First-principles data

the aqueous cleavage of the Si-Si bond of SiF-Si at a corner of a ten-atom cage cut from silicon and capped with H, as on a (111) face (a cluster model of silicon) by HF with H3O⁺ (3 further explicit waters, etchant at 1 mol/L, its parts already together, associative path) was studied in LC-ωPBE-D3(BJ)/SMD//B3LYP-D4 (remark: this method missed its lab check; the change with temperature is unreliable), where its log10 of the Eyring rate per bond in s⁻¹ (80 °C, 1 mol/L of preassociated etchant) equals -10.0.
Within r2SCAN-D4/SMD//B3LYP-D4, the wet-etch step in which HF in water breaks the Hf-O bond of the HfO₂ cluster model Hf(OH)F₂-OHf(OH)₃ (3 further explicit waters, etchant at 1 mol/L, a path on which the metal first binds the new group) (remark: this method missed its lab check; the change with temperature is unreliable; the metal has fewer neighbors than in many solids, so may react far more easily than its film; the metal may hold too few waters; ωB97M-V's barriers on metals are below measured ones; forms with a further bridge, which can be much lower, were left out) is found to have a log10 of the Eyring rate per bond in s⁻¹ (80 °C, 1 mol/L of etchant) of 4.2.
the aqueous cleavage of the Si-O bond of Si(OH)2F-OSiH3 (a cluster model of SiO2) by HF (1 further explicit water, etchant at 1 mol/L, associative path) was studied in PBE0-D3(BJ)/SMD//B3LYP-D4 (remark: this method missed its lab check; the change with temperature is unreliable), where its log10 of the Eyring rate per bond in s⁻¹ (80 °C, 1 mol/L of etchant) equals 2.7.
the aqueous oxidation of the Ge-H bond of Ge(SiH₃)₃-H (a SiGe cluster model) by peracetic acid with HF (3 further explicit waters, etchant at 1 mol/L, its parts already together, one-step oxidation) was studied in ωB97M-V/C-PCM//B3LYP-D4 (remark: this method missed its lab check; the change with temperature is unreliable; B3LYP-D4 and ωB97M-V disagree, so the saddle may be misplaced; probably too high, as this functional overestimates saddles with a long O-O bond; ωB97M-V's barriers for Ge and SiGe are far above those from measured etch rates), where its log10 of the Eyring rate per bond in s⁻¹ (80 °C, 1 mol/L of preassociated etchant) equals -8.9.
aqueous Si-N bond scission in SiF₃-NHSi(NH₂)₃ (a cluster representing silicon nitride) by HF in the presence of H₃O⁺ (3 further explicit waters, etchant at 1 mol/L, its parts already together, associative path) was studied in ωB97M-V/C-PCM//B3LYP-D4 (remark: this method missed its lab check; the change with temperature is unreliable; ωB97M-V's Si-N barriers are far below those from measured etch rates), where its log10 of the Eyring rate per bond in s⁻¹ (80 °C, 1 mol/L of preassociated etchant) equals 6.0.
NH₃-assisted hydrolysis of the Si–H bond of the silicon cluster model Si(SiH₃)(OH)₂-H in aqueous solution (3 further explicit waters, etchant at 1 mol/L, associative path) was studied in LC-ωPBE-D3(BJ)/SMD//B3LYP-D4 (remark: this method missed its lab check; the change with temperature is unreliable), where its log10 of the Eyring rate per bond in s⁻¹ (80 °C, 1 mol/L of etchant) equals 1.0.
SiF₃-SiH₃ + H₂O₂ + F⁻ in water, oxidation at the Si-Si bond (cluster model of silicon) (3 further explicit waters, etchant at 1 mol/L, its parts already together, multistep oxidation) was studied in LC-ωPBE-D3(BJ)/SMD//B3LYP-D4 (remark: this method missed its lab check; the change with temperature is unreliable), where its log10 of the Eyring rate per bond in s⁻¹ (80 °C, 1 mol/L of preassociated etchant) equals 0.6.
Within ωB97M-V/C-PCM//B3LYP-D4, the aqueous cleavage of the Mo-O bond of MoO2(OH)-OMoO2OH (a cluster model of MoO3) by OH⁻ (4 further explicit waters, etchant at 1 mol/L, hydrolysis) (remark: this method missed its lab check; the change with temperature is unreliable; the metal has fewer neighbors than in many solids, so may react far more easily than its film; the metal may hold too few waters; ωB97M-V's barriers on metals are below measured ones; forms with a further bridge, which can be much lower, were left out) is found to have a log10 of the Eyring rate per bond in s⁻¹ (80 °C, 1 mol/L of etchant) of 9.5.
H₂F₃⁻ attack on a Si(OSiH₃)(OH)₂-OH cluster representing SiO₂ with Si–O bond rupture in aqueous medium (3 further explicit waters, etchant at 1 mol/L, associative path) was studied in PBE0-D3(BJ)/SMD//B3LYP-D4 (remark: this method missed its lab check; the change with temperature is unreliable), where its log10 of the Eyring rate per bond in s⁻¹ (80 °C, 1 mol/L of etchant) equals 3.3.
Within LC-ωPBE-D3(BJ)/SMD//B3LYP-D4, the aqueous cleavage of the Hf-O bond of Hf(OH)3-OHf(OH)3 (a cluster model of HfO2) by NH2OH (by its O) (3 further explicit waters, etchant at 1 mol/L, a path on which the metal first binds the new group) (remark: this method missed its lab check; the change with temperature is unreliable; the metal has fewer neighbors than in many solids, so may react far more easily than its film; the metal may hold too few waters; ωB97M-V's barriers on metals are below measured ones; forms with a further bridge, which can be much lower, were left out) is found to have a log10 of the Eyring rate per bond in s⁻¹ (80 °C, 1 mol/L of etchant) of 5.0.
rupture of the Hf-O bond in Hf(OH)₃-OY(OH)₂(H₂O), a doped or mixed HfO₂ cluster model, by HF (aq) (3 further explicit waters, etchant at 1 mol/L, a path on which the metal first binds the new group) was studied in LC-ωPBE-D3(BJ)/SMD//B3LYP-D4 (remark: this method missed its lab check; the change with temperature is unreliable; a structure keeps a stray imaginary mode; the metal has fewer neighbors than in many solids, so may react far more easily than its film; the metal may hold too few waters; ωB97M-V's barriers on metals are below measured ones; forms with a further bridge, which can be much lower, were left out), where its log10 of the Eyring rate per bond in s⁻¹ (80 °C, 1 mol/L of etchant) equals 5.0.
Within LC-ωPBE-D3(BJ)/SMD//B3LYP-D4, the cleavage of the Ge–Ge bond in the Ge cluster model GeH₂(GeH₃)-GeH₃ by aqueous OH⁻ (no further explicit waters, etchant at 1 mol/L, associative path) (remark: this method missed its lab check; the change with temperature is unreliable; with so few waters the barrier may be far off; ωB97M-V's barriers for Ge and SiGe are far above those from measured etch rates) is found to have a log10 of the Eyring rate per bond in s⁻¹ (80 °C, 1 mol/L of etchant) of -0.9.
the aqueous cleavage of the Si-O bond of Si(CH3)F2-OSiH3 (a cluster model of a low-k organosilicate) by OH⁻ (3 further explicit waters, etchant at 1 mol/L, associative path) was studied in PBE0-D3(BJ)/SMD//B3LYP-D4 (remark: this method missed its lab check; the change with temperature is unreliable), where its log10 of the Eyring rate per bond in s⁻¹ (80 °C, 1 mol/L of etchant) equals 5.1.
Within ωB97M-V/SMD//B3LYP-D4, the aqueous-phase peracetic acid oxidation of the Ge-Si bond in a GeH(SiH₃)₂-SiH₃ cluster representing SiGe (3 further explicit waters, etchant at 1 mol/L, one-step oxidation) (remark: this method missed its lab check; ωB97M-V's barriers for Ge and SiGe are far above those from measured etch rates) is found to have a log10 of the Eyring rate per bond in s⁻¹ (25 °C, 1 mol/L of etchant) of -6.0 and a log10 of the second-order Eyring rate constant per bond in L mol⁻¹ s⁻¹ (25 °C, dilute limit) of -6.0.
the reaction Si(SiH₃)(OH)₂-SiH₃ + HF (Si-Si cleavage, aqueous, Si cluster model) (6 further explicit waters, etchant at 1 mol/L, associative path) was studied in PBE0-D3(BJ)/SMD//B3LYP-D4 (remark: this method missed its lab check; the change with temperature is unreliable; rough, as its top isn't a saddle), where its log10 of the Eyring rate per bond in s⁻¹ (80 °C, 1 mol/L of etchant) equals 0.9.
neutral aqueous hydrolysis of Al(OH)₂(H₂O)–PH₂ (a cluster mimicking AlP) at the Al–P bond (3 further explicit waters, in pure water, hydrolysis) was studied in DLPNO-CCSD(T)/CBS//B3LYP-D4 plus ωB97M-V/SMD solvation (remark: this method missed its lab check; the change with temperature is unreliable; the metal has fewer neighbors than in many solids, so may react far more easily than its film; the metal may hold too few waters; ωB97M-V's barriers on metals are below measured ones), where its log10 of the Eyring rate per bond in s⁻¹ (80 °C, in pure water) equals 5.1 and its log10 of the Eyring rate per bond in s⁻¹ (160 °C, in pure water) equals 5.2.
Within LC-ωPBE-D3(BJ)/SMD//B3LYP-D4, the aqueous cleavage of the Si-O bond of Si(NH2)(OH)2-OSiH3 (a cluster model of silicon oxynitride) by H3PO4 with H3O⁺ (3 further explicit waters, etchant at 1 mol/L, its parts already together, associative path) (remark: this method missed its lab check; the change with temperature is unreliable; B3LYP-D4 and ωB97M-V disagree, so the saddle may be misplaced) is found to have a log10 of the Eyring rate per bond in s⁻¹ (80 °C, 1 mol/L of preassociated etchant) of 6.2 and a log10 of the Eyring rate per bond in s⁻¹ (160 °C, 1 mol/L of preassociated etchant) of 5.4.
Within PBE0-D3(BJ)/SMD//B3LYP-D4, OH⁻-induced Si–Si cleavage of Si(SiH₃)F₂-SiH₃ in water (cluster model for Si) (6 further explicit waters, etchant at 1 mol/L, associative path) (remark: this method missed its lab check; the change with temperature is unreliable; the vibrations don't confirm a saddle) is found to have a log10 of the Eyring rate per bond in s⁻¹ (80 °C, 1 mol/L of etchant) of 7.3.
H₂PO₄⁻-assisted hydrolysis of the Si–O bond in Si(OSiH₃)₃-OH (SiO₂ cluster model) in aqueous solution (3 further explicit waters, etchant at 1 mol/L, associative path) was studied in LC-ωPBE-D3(BJ)/SMD//B3LYP-D4 (remark: this method missed its lab check; the change with temperature is unreliable), where its log10 of the Eyring rate per bond in s⁻¹ (80 °C, 1 mol/L of etchant) equals 2.4 and its log10 of the Eyring rate per bond in s⁻¹ (160 °C, 1 mol/L of etchant) equals 2.4.
hydrolysis of Si(OH)₃–OSi(OH)F₂ (a cluster mimicking SiO₂) at the Si–O bond promoted by H₃PO₄(aq) (3 further explicit waters, etchant at 1 mol/L, associative path) was studied in LC-ωPBE-D3(BJ)/SMD//B3LYP-D4 (remark: this method missed its lab check), where its log10 of the Eyring rate per bond in s⁻¹ (25 °C, 1 mol/L of etchant) equals 0.3.
Within ωB97M-V/C-PCM//B3LYP-D4, Si-Si bond cleavage by aqueous HF₂⁻ at SiH₂-SiH₂ in the SiH₂(SiH₂)₅ ring cluster model of amorphous silicon (3 further explicit waters, etchant at 1 mol/L, associative path) (remark: this method missed its lab check; the change with temperature is unreliable) is found to have a log10 of the Eyring rate per bond in s⁻¹ (80 °C, 1 mol/L of etchant) of -4.5.
Within DLPNO-CCSD(T)/CBS//B3LYP-D4 plus ωB97M-V/SMD solvation, aqueous hydrolysis of the silicon–nitrogen bond by H2O in silicon nitride modeled as the SiF₃-N(SiH₃)₂ cluster (1 further explicit water, in pure water, associative path) (remark: this method missed its lab check; the change with temperature is unreliable; ωB97M-V's Si-N barriers are far below those from measured etch rates) is found to have a log10 of the Eyring rate per bond in s⁻¹ (80 °C, in pure water) of 0.0 and a log10 of the Eyring rate per bond in s⁻¹ (160 °C, in pure water) of 0.8.
Within r2SCAN-D4/SMD//B3LYP-D4, Si–C bond breaking by HF₂⁻ ions in aqueous solution for SiF₃–CH₂Cl, a cluster model of an unexposed or plasma-treated low-k dielectric film (3 further explicit waters, etchant at 1 mol/L, associative path) (remark: this method missed its lab check; the change with temperature is unreliable) is found to have a log10 of the Eyring rate per bond in s⁻¹ (80 °C, 1 mol/L of etchant) of 1.6.
the aqueous cleavage of the Si-Si bond of SiF3-SiH2F (a cluster model of silicon) by F⁻ (3 further explicit waters, etchant at 1 mol/L, associative path) was studied in ωB97M-V/C-PCM//B3LYP-D4 (remark: this method missed its lab check; the change with temperature is unreliable; rough, as its top isn't a saddle), where its log10 of the Eyring rate per bond in s⁻¹ (80 °C, 1 mol/L of etchant) equals 1.0.
Within ωB97M-V/C-PCM//B3LYP-D4, the Hf-O bond-breaking step in the wet etch of HfF₃-OSi(OH)₃ (cluster model of Hf silicate) by aqueous H₂O₂ (O-O bond retained) (3 further explicit waters, etchant at 1 mol/L, a path on which the metal first binds the new group) (remark: this method missed its lab check; the change with temperature is unreliable; B3LYP-D4 and ωB97M-V disagree, so the saddle may be misplaced; the metal has fewer neighbors than in many solids, so may react far more easily than its film; the metal may hold too few waters; ωB97M-V's barriers on metals are below measured ones; forms with a further bridge, which can be much lower, were left out) is found to have a log10 of the Eyring rate per bond in s⁻¹ (80 °C, 1 mol/L of etchant) of 5.2.
Within r2SCAN-D4/SMD//B3LYP-D4, the aqueous cleavage of the Si-C bond of Si(OH)2F-CH3 (a cluster model of a low-k organosilicate) by water (helped by NH3) (3 further explicit waters, etchant at 1 mol/L, associative path) (remark: this method missed its lab check; the change with temperature is unreliable) is found to have a log10 of the Eyring rate per bond in s⁻¹ (80 °C, 1 mol/L of etchant) of -8.9.